| Compound | System | Functional | Remark | Result |
|---|---|---|---|---|
| (31-41) twin boundary of TiB2 with the AlB2 structure | - | PBEsol + Landauer transport | the same calculation in r2SCAN missed its lab check on pure metals' clean boundaries; its magnetic state is unsure | specific resistance (resistance × area) 3.76 fΩ m²; electron reflection coefficient R (mean) 56.4 %; Landauer conductance divided by cross-sectional area 0.1498 ×10¹⁵ S/m² |
| asymmetric 46.8° grain boundary (1 -12 8)/(14 -3 2) (Σ19) in CsCl-type NiAl | - | LAK + Landauer transport | the same calculation in r2SCAN missed its lab check on pure metals' clean boundaries; a form of nearly equal energy has another resistance | specific resistance (resistance × area) 0.820 fΩ m²; mean electron reflectivity seen from the (1 -12 8) grain 46.3 %; mean electron reflectivity seen from the (14 -3 2) grain 44.2 %; Landauer conductance divided by cross-sectional area 0.5516 ×10¹⁵ S/m² |
| 7 atomic planes of B1 TiN(111), N-terminated, between CsCl-type RuSi(110) electrodes | lowest layer named first, shared in-plane supercell holding 7:11:7 surface cells, peak strain 2.6%, angle between close-packed rows across the lower interface 17°, across the upper 17° | r2SCAN + Landauer transport | this method missed its lab check on sharp joins of pure metals; an idealized interface | specific resistance (resistance × area) 7.94 fΩ m²; electron reflection coefficient R (mean) 75.8 %; Landauer conductance divided by cross-sectional area 0.09538 ×10¹⁵ S/m² |
| Al-terminated θ-CuAl2(110) / 6 atomic planes of rock-salt TiN(001) / Al-terminated θ-CuAl2(110) junction | lowest layer named first, shared in-plane supercell holding 5:12:5 surface cells, peak strain 2.8%, angle between close-packed rows across the lower interface 16°, across the upper 16° | LAK + Landauer transport | the same calculation in r2SCAN missed its lab check on sharp joins of pure metals; an idealized interface; may not be converged; a lower structure may exist | specific resistance (resistance × area) 3.48 fΩ m²; electron reflection coefficient R (mean) 75.3 %; Landauer conductance divided by cross-sectional area 0.2162 ×10¹⁵ S/m² |
| bcc W(110)/melt-quenched TaN/bcc W(110) junction with a TaN thickness of about 10 Å | lowest-energy structure of 3 small-cell samples, stack written from bottom to top, close-packed directions parallel | PBEsol + Landauer transport | the same calculation in r2SCAN missed its lab check on sharp joins of pure metals; a learned potential made the glass | specific resistance (resistance × area) 4.93 fΩ m²; electron reflection coefficient R (mean) 81.4 %; Landauer conductance divided by cross-sectional area 0.1651 ×10¹⁵ S/m² |
| a fault with a vector of about [0.44 -0.38 0.5], which began as the Al-rich antiphase boundary on (2 1 0) with displacement vector 1/2[1 -1 1] in CsCl-type RhAl | - | LAK + Landauer transport | the same calculation in r2SCAN missed its lab check on pure metals' clean boundaries; it slid to another displacement vector as it relaxed | specific resistance (resistance × area) 1.81 fΩ m²; electron reflection coefficient R (mean) 43.3 %; Landauer conductance divided by cross-sectional area 0.2392 ×10¹⁵ S/m² |
| junction of two C11b MoSi2(110) leads separated by 11 atomic planes of Ta-terminated NaCl-type TaN(111) | lowest layer named first, shared in-plane supercell holding 3:7:3 surface cells, peak strain 3.3%, angle between close-packed rows across the lower interface 19°, across the upper 19° | PBEsol + Landauer transport | the same calculation in r2SCAN missed its lab check on sharp joins of pure metals; an idealized interface; sensitive to the cell, as the crystal has few channels; a lower structure may exist | specific resistance (resistance × area) 12.7 fΩ m²; electron reflection coefficient R (mean) 61.1 %; Landauer conductance divided by cross-sectional area 0.04820 ×10¹⁵ S/m² |
| the asymmetric 22° grain boundary (10 -9 -1 7)/(5 -11 6 7) in hcp Ru | - | LAK + Landauer transport | the same calculation in r2SCAN missed its lab check | specific resistance (resistance × area) 0.664 fΩ m²; mean electron reflectivity seen from the (10 -9 -1 7) grain 50.8 %; mean electron reflectivity seen from the (5 -11 6 7) grain 52.0 %; Landauer conductance divided by cross-sectional area 0.7740 ×10¹⁵ S/m² |
| interface between fcc Cu(111) and hcp Ru(0001) with 6.8 interfacial fluorine atoms per nm² | lower crystal first, 13:12 ratio of surface cells, max. strain 1.4%, 16° between close-packed directions of adjacent crystals | LAK + Landauer transport | the same calculation in r2SCAN missed its lab check on sharp joins of pure metals; an idealized interface; a lower structure may exist | specific resistance (resistance × area) 1.72 fΩ m²; mean reflection coefficient for electrons arriving from the bottom Cu layer 63.4 %; average probability that an electron coming from the upper Ru is reflected 76.6 %; Landauer conductance divided by cross-sectional area 0.4067 ×10¹⁵ S/m² |
| Σ51 (551)[1-10] symmetric tilt grain boundary in fcc Ir | - | r2SCAN + Landauer transport | this method missed its lab check | specific resistance (resistance × area) 0.590 fΩ m²; electron reflection coefficient R (mean) 54.1 %; Landauer conductance divided by cross-sectional area 0.9183 ×10¹⁵ S/m² |
| fcc Cu(111) / Y-terminated CrB-type YSi(010) junction | stacking listed from the bottom, 6:2 coincidence supercell, up to 1.1% strain, close-packed rows aligned | r2SCAN + Landauer transport | this method missed its lab check on sharp joins of pure metals; an idealized interface | specific resistance (resistance × area) 3.48 fΩ m²; mean reflection coefficient for electrons arriving from the bottom Cu layer 84.4 %; mean interface reflection probability for electrons from the upper YSi 37.1 %; Landauer conductance divided by cross-sectional area 0.1747 ×10¹⁵ S/m² |
| Σ3 (110) twist grain boundary in bcc W | - | LAK + Landauer transport | the same calculation in r2SCAN missed its lab check | specific resistance (resistance × area) 2.00 fΩ m²; electron reflection coefficient R (mean) 58.2 %; Landauer conductance divided by cross-sectional area 0.2916 ×10¹⁵ S/m² |